crystal; symmetry; functional; result
monoclinic Ba₃LaNp₂O₉; No. 8; r2SCAN meta-GGA; "energy above the convex hull 34 meV atom⁻¹; energy of cohesion 6.32 eV/atom; ρ_calc 7.37 g cm⁻³; ΔEf with SOC -3.382 eV/atom"
tetragonal RuPd₈; No. 139; r2SCAN meta-GGA; "absorptive part of the interband relative permittivity at 0.5 eV 78; absorptive part of the interband relative permittivity at 0.75 eV 63; absorptive part of the interband relative permittivity at 1 eV 63; absorptive part of the interband relative permittivity at 1.25 eV 50; absorptive part of the interband relative permittivity at 1.5 eV 40; absorptive part of the interband relative permittivity at 2 eV 24"
monoclinic La₃Rh₂Au₄; No. 12; r2SCAN meta-GGA; "shortest La–Rh bond length 2.47 angstrom; shortest Rh–Au bond length 2.70 angstrom; shortest La–Au bond length 3.10 angstrom"
monoclinic La₃Al₄Si₂; No. 12; r2SCAN meta-GGA; "perceptual lightness L* 74; CIE a* 3; colour coordinate b* 4; chroma (C*ab) 5"
rhombohedral LaMgAu₄Sn₂; No. 166; r2SCAN meta-GGA; "La 5d PDOS at EF (states/eV/La atom) 0.61; La 4f PDOS at EF (states/eV/La atom) 0.11; Au 5d PDOS at EF (states/eV/Au atom) 0.063; Sn 5s PDOS at EF (states/eV/Sn atom) 0.049; Sn 5p PDOS at EF (states/eV/Sn atom) 0.43"
MgIr2Zn3Si2; P3m1; r2SCAN meta-GGA; N(EF) 0.16 per eV per atom
monoclinic CsAuSe₃; No. 15; r²SCAN+rVV10; "band gap pressure coefficient -114 meV/GPa; computed volumetric deformation potential of the energy gap 2.09 eV; computed dE_g^dir/d ln V 1.63 eV; bulk modulus of elasticity 18.3 GPa"
hexagonal MnFe₆Ga; No. 187; r2SCAN meta-GGA; magnetic moment 1.27 Bohr magnetons per atom